According to r²SCAN+rVV10 on rev-vdW-DF2 geometries, an ordered monolayer of the sulfonic acid C18H38O3S (R-SO3H → RSO3* + H*, R = octadecyl, H* on a surface anion) on unpassivated (110) face of rutile-structured GeO2 (remark: this kind of calculation missed its lab check; sensitive to the slab's thickness; at one density or more, not every molecule is bonded to the surface; at one density or more, protons moved, so the layer isn't quite the equation's product) has a packing density with the lowest energy per molecule among 2.8, 3.74 and 4.2 of 2.80 molecules/nm².

According to rev-vdW-DF2, an ordered monolayer of the thiol C10H5F17S (R-SH → RS* + ½ H2, R = 1H,1H,2H,2H-perfluorodecyl) on bare tetragonal W2N(001), of the β-Mo2N type (remark: this kind of calculation missed its lab check) has a packing density with the lowest energy per molecule among 2.18, 2.73 and 3.64 of 2.73 molecules/nm².

According to optB88-vdW on rev-vdW-DF2 geometries, an ordered monolayer of the thiol C6H5F9S (R-SH → RS* + H*, R = 1H,1H,2H,2H-perfluorohexyl, H* on a surface anion) on clean AlN(10-10) surface (remark: this kind of calculation missed its lab check) has a packing density with the lowest energy per molecule among 2.16, 2.59 and 3.24 of 2.16 molecules/nm².

At the BEEF-vdW on rev-vdW-DF2 geometries level, an ordered monolayer of the carboxylic acid C12H24O3 (R-COOH → RCOO* + ½ H2, R = 11-hydroxyundecyl) on clean Co(0001) single-crystal surface (remark: this kind of calculation missed its lab check) shows a packing density with the lowest energy per molecule among 3.81, 4.76 and 5.44 of 4.76 molecules/nm².

According to rev-vdW-DF2, an ordered monolayer of the carboxylic acid C12H22O2 (R-COOH → RCOO* + H*, R = undec-10-enyl, H* on a surface anion) on unpassivated (110) face of rutile-structured SnO2 (remark: this kind of calculation missed its lab check; sensitive to the slab's thickness; at one density or more, not every molecule is bonded to the surface; at one density or more, protons moved, so the layer isn't quite the equation's product) has a packing density with the lowest energy per molecule among 2.33, 3.11 and 4.66 of 2.33 molecules/nm².

According to rev-vdW-DF2, an ordered monolayer of the thiol C11H25NS (R-SH → RS* + H*, R = 11-aminoundecyl, H* on a surface anion) on pristine m-WO3(001) (remark: this kind of calculation missed its lab check; at one density or more, protons moved, so the layer isn't quite the equation's product) has an energetically most favourable coverage on a per-molecule basis, of 1.84 and 3.69 of 3.69 molecules/nm².

At the r²SCAN+rVV10 on rev-vdW-DF2 geometries level, an ordered monolayer of the alkyne C8H6 (R-C≡CH → RCC* + ½ H2, R = phenyl) on clean Ni(111) single-crystal surface (remark: this kind of calculation missed its lab check) shows a packing density with the lowest energy per molecule among 3.21, 3.85 and 4.81 of 3.21 molecules/nm².

According to rev-vdW-DF2, an ordered monolayer of the sulfonic acid C10H5F17O3S (R-SO3H → RSO3* + H*, R = 1H,1H,2H,2H-perfluorodecyl, H* on a surface anion) on bare rutile TiO2(110) (remark: this kind of calculation missed its lab check; sensitive to the slab's thickness) has a packing density with the lowest energy per molecule among 2.09, 2.61 and 3.49 of 2.09 molecules/nm².

At the BEEF-vdW on rev-vdW-DF2 geometries level, an ordered monolayer of the carboxylic acid C13H26O2 (R-COOH → RCOO* + ½ H2, R = dodecyl) on clean RuAl(110) surface (remark: this kind of calculation missed its lab check; r2SCAN+rVV10's magnetism here may be an artefact) shows a packing density with the lowest energy per molecule among 3.19, 3.99 and 5.32 of 3.99 molecules/nm².

At the BEEF-vdW on rev-vdW-DF2 geometries level, an ordered monolayer of the carboxylic acid C8H8O2 (R-COOH → RCOO* + ½ H2, R = benzyl) on clean NiAl(110) surface (remark: this kind of calculation missed its lab check) shows an energetically most favourable coverage on a per-molecule basis, of 3.46 and 4.33 of 3.46 molecules/nm².

At the r²SCAN+rVV10 on rev-vdW-DF2 geometries level, an ordered monolayer of the thiol C6H5F9S (R-SH → RS* + ½ H2, R = 1H,1H,2H,2H-perfluorohexyl) on bare Au(111) (remark: this kind of calculation missed its lab check; without the metal adatoms that real thiolates bind; without the herringbone reconstruction) shows a packing density with the lowest energy per molecule among 2.29, 2.75 and 3.43 of 2.29 molecules/nm².

According to r²SCAN+rVV10 on rev-vdW-DF2 geometries, an ordered monolayer of the silanetriol C6H3F5O3Si (O-H* + R-Si(OH)3 → O-Si(OH)2R* + H2O, R = pentafluorophenyl) on 4H-SiC(0001) surface with 1 ML OH (one per outermost Si atom) (remark: this kind of calculation missed its lab check; on the hexagonally stacked one of this polytype's two terraces; the silanes aren't cross-linked) has a packing density with the lowest energy per molecule among 3.05, 3.49 and 4.07 of 3.05 molecules/nm².